compound, symmetry, case, functional, remark, net spin moment [Bohr magnetons per atom]
tetragonal PuRh₂Si₂, "I4/mmm, no. 139", (100) plane strained biaxially by +1%, PBEsol+SOC, not the ground state, 0.96